First-principles data

compound & space group & theory & remark & bulk modulus [GPa] \\
\hline
Ta-Co-Al compound TaCo$_{2}$Al$_{5}$ & I4/mmm, tetragonal & EAM (force field) & doubtful: it relaxed to a cell whose proportions differ from the given one's by over 8% & 122 \\
Fe-Co-Ni-Pd compound Fe$_{3}$Co$_{6}$Ni$_{4}$Pd$_{2}$ & Cm, monoclinic & MACE-MPA-0 (machine-learned potential) & - & 177 \\
Ni-In compound Ni$_{8}$In & I4/mmm, tetragonal & PET-OMat-S (machine-learned potential) & - & 178 \\
Sn$_{2}$GeSSe$_{5}$ & Cm, monoclinic & PET-MAD-S 1.6+D3(BJ) (machine-learned potential) & - & 38 \\
V-Ru compound V$_{5}$Ru$_{3}$ & Cmmm, orthorhombic & PET-OMat-S (machine-learned potential) & - & 229 \\
vanadium ruthenium telluride (VRuTe$_{3}$) & R-3, rhombohedral & r2SCAN & - & 57 \\
Ir-Ni-Cu compound IrNiCu$_{2}$ & P4mm, tetragonal & SevenNet-l3i5 (machine-learned potential) & - & 148 \\
Pd-Ni-In compound PdNi$_{4}$In & F-43m, cubic & PBEsol & - & 193 \\
barium zinc phosphide (Ba$_{3}$Zn$_{2}$P$_{4}$) & C2/m, monoclinic & PET-OMAD-S (machine-learned potential) & - & 46 \\
Ir$_{4}$BiAs$_{3}$S$_{4}$ & R3, rhombohedral & HSE06 & - & 175 \\
TiNb$_{2}$TaCo$_{4}$Si$_{4}$ & Pmm2, orthorhombic & PET-OMat-S (machine-learned potential) & - & 179 \\
Fe-Co-Ni-Pt compound FeCoNi$_{2}$Pt$_{4}$ & I4/mmm, tetragonal & MACE-MPA-0 (machine-learned potential) & - & 225 \\
BaAs$_{2}$P & C2/m, monoclinic & PET-OMat-S (machine-learned potential) & - & 36 \\
CsRbMgFeH$_{6}$ & P3m1, trigonal & HSE06 & - & 23 \\
ordered BaMgSi$_{0.25}$Ge$_{0.75}$ & Pm, monoclinic & MACE-MPA-0 (machine-learned potential) & - & 34 \\
BeZnCd$_{2}$SeTe$_{3}$ & Cm, monoclinic & HSE06 & - & 47 \\
zinc silicate & I-42m, tetragonal & rigid-ion Morse (force field) & - & 112 \\
sodium aluminum selenide (NaAlSe$_{2}$) & C2/m, monoclinic & PET-MAD-S 1.6 (machine-learned potential) & - & 20 \\
Ta3Mo4Cr & P4/mmm & PBEsol & - & 253 \\
Ca-Au-Ga-Al compound CaAu$_{2}$GaAl & I-4m2, tetragonal & PBEsol & - & 85 \\
Zr-Pt-Ga compound ZrPtGa$_{2}$ & Pnma, orthorhombic & MACE-MPA-0 (machine-learned potential) & - & 135 \\
magnesium manganese tin bromide (Mg$_{3}$MnSn$_{2}$Br$_{18}$) & P-1, triclinic & MACE-MPA-0 (machine-learned potential) & - & 17 \\
ordered Mg$_{0.5}$Zn$_{0.5}$SiAs$_{2}$ & Ama2, orthorhombic & SevenNet-0 (machine-learned potential) & - & 53 \\
La$_{4}$Bi$_{2}$AsN$_{2}$ & C2/m, monoclinic & PET-OMat-S (machine-learned potential) & - & 34 \\
Ti-Nb-Mo compound TiNb$_{5}$Mo$_{6}$ & Immm, orthorhombic & PET-MAD-S 1.6 (machine-learned potential) & - & 149 \\
tin bismuth selenide (SnBiSe$_{3}$) & P2$_{1}$/m, monoclinic & PBEsol & - & 31 \\
Ti2RuNiSb2 & I-42d & SevenNet-l3i5 (machine-learned potential) & - & 129 \\
Ni-Mn-Fe compound Ni$_{4}$MnFe$_{3}$ & I4/mmm, tetragonal & PET-OMat-S (machine-learned potential) & - & 132 \\
Y-Rh-Al-Sn compound Y$_{3}$RhAl$_{3}$Sn$_{2}$ & P-62m, hexagonal & PBEsol & - & 89 \\
cadmium lead sulfide (CdPbS$_{2}$) & C2/m, monoclinic & HSE06 & - & 63 \\
scandium aluminum nitride (Sc$_{6}$AlN$_{7}$) & C2/m, monoclinic & PBEsol & - & 216 \\
Zr-Rh compound ZrRh$_{2}$ & Pnma, orthorhombic & PBEsol & - & 209 \\